Simulation summary

alpha-quartz SiO2 (P3221), Mg on Si's site next to interstitial H, charge 0, spin 1/2, about C1 symmetry, nucleus: Si with 4 O at 1.61 to 1.62 Å, 3.81 Å from the atom with the most spin; HSE06; net spin within the atom's Voronoi cell -0.001 electrons; net s-electron spin within the atom's projector augmented-wave sphere -0.002 electrons; p-projected spin magnetization within the atom's PAW sphere -0.004 electrons; d-orbital spin population in the atom's PAW sphere 0.002 electrons
monoclinic HfO2 (P21/c), interstitial H, charge 0, spin 1/2, about C1 symmetry, nucleus: Hf with 7 O at 2.04 to 2.25 Å, 4.29 Å from the atom with the most spin; PBEsol on HSE06 geometries (remark: this charge is never the stable one); net spin within the atom's Voronoi cell 0.008 electrons
Si, interstitial niobium atom, charge +1, spin 1, about C3v symmetry, nucleus: Si with 4 Si at 2.35 to 2.36 Å, 5.95 Å from the atom with the most spin, mean of 6 alike; DD-PBE0 on HSE06 geometries (remark: sensitive to the k-mesh); net spin within the atom's Voronoi cell 0.009 electrons
beta-Si₃N₄, silicon vacancy complexed with an interstitial oxygen atom, charge +3, spin 1/2, about C1 symmetry, nucleus: Si with 4 N at 1.71 to 1.89 Å, 2.91 Å from the atom with the most spin; HSE06; net spin within the atom's Voronoi cell 0.011 electrons; net s-electron spin within the atom's projector augmented-wave sphere 0.001 electrons; p-projected spin magnetization within the atom's PAW sphere 0.003 electrons; d-orbital spin population in the atom's PAW sphere 0.003 electrons
zinc-blende SiGe (F-43m), silicon-site copper, an ordered alloy, charge 0, spin 1/2, about Cs symmetry, nucleus: Ge with 4 Si at 2.40 to 2.41 Å, 3.95 Å from the atom with the most spin; DD-PBE0 on HSE06 geometries (remark: not the lowest state that a search found; not HSE06's ground state; probably depends on the cell's size; a mean over unlike nuclei or directions; sensitive to the k-mesh); net spin within the atom's Voronoi cell 0.029 electrons
4H-SiC, interstitial nickel atom, 4H polytype, charge +2, spin 1, about C3v symmetry, nucleus: Ni with 6 C at 2.08 to 2.26 Å and 6 Si at 2.15 to 2.56 Å, part of the defect and with the most spin; DD-PBE0 on HSE06 geometries; net spin within the atom's Voronoi cell 1.195 electrons
GaN, interstitial iron atom, charge +2, spin 2, about Cs symmetry, nucleus: Ga with 4 N at 1.89 to 2.06 Å and 1 Fe at 2.52 Å, 2.52 Å from the atom with the most spin, mean of 2 alike; HSE06; net spin within the atom's Voronoi cell -0.002 electrons; net s-electron spin within the atom's projector augmented-wave sphere -0.003 electrons; p-projected spin magnetization within the atom's PAW sphere -0.007 electrons; d-orbital spin population in the atom's PAW sphere 0.007 electrons
GaAs, arsenic-site nitrogen complexed with an arsenic vacancy, charge 0, spin 1/2, about C1 symmetry, nucleus: Ga with 1 N at 2.04 Å and 3 As at 2.49 to 2.50 Å, 3.41 Å from the atom with the most spin; r²SCAN on HSE06 geometries (remark: this charge is never the stable one); net spin within the atom's Voronoi cell 0.015 electrons
HfZrO4 (Pc), interstitial O next to interstitial O, polar orthorhombic phase, Hf and Zr in alternate (001) planes, charge +1, spin 1/2, about C1 symmetry, nucleus: Hf with 8 O at 2.05 to 2.36 Å, 2.19 Å from the atom with the most spin; r²SCAN on HSE06 geometries (remark: this charge is never the stable one); net spin within the atom's Voronoi cell -0.008 electrons
cubic C (Fd-3m), boron–vacancy pair, charge 0, spin 1/2, about Cs symmetry, nucleus: C with 3 C at 1.49 to 1.51 Å, with the most spin, mean of 2 alike; r²SCAN on HSE06 geometries (remark: may be spin-contaminated); net spin within the atom's Voronoi cell 0.509 electrons
rutile TiO2 (P42/mnm), Al on Ti's site next to a vacancy of O, charge 0, spin 1/2, about C1 symmetry, nucleus: Ti with 6 O at 1.91 to 2.01 Å, 3.54 Å from the atom with the most spin; DD-PBE0 on HSE06 geometries; net spin within the atom's Voronoi cell 0.027 electrons